With r2SCAN molecular dynamics, we obtain for the recoil ejection of GaCl from the surface of initially bare GaAs(110), then modified (added Cl: 1.5 per nm²) (kick along the outward normal to the group GaCl as a whole, which has 3 Ga-As bonds to the surface and whose Ga lies 1.79 Å below the highest atom, 1.35 nm² cell at 0 K, one trajectory after a recoil of 5.022 eV) a magnetic moment within the GaCl's atomic spheres (at 17.08 fs) of 0.00 μB, a magnetic moment within the GaCl's atomic spheres (at 36.2 fs) of 0.00 μB, a magnetic moment within the GaCl's atomic spheres (at 57.67 fs) of 0.00 μB, a magnetic moment within the GaCl's atomic spheres (at 87.1 fs) of 0.00 μB, a magnetic moment within the GaCl's atomic spheres (at 122.82 fs) of 0.00 μB and a magnetic moment within the GaCl's atomic spheres (at 185.34 fs) of 0.00 μB.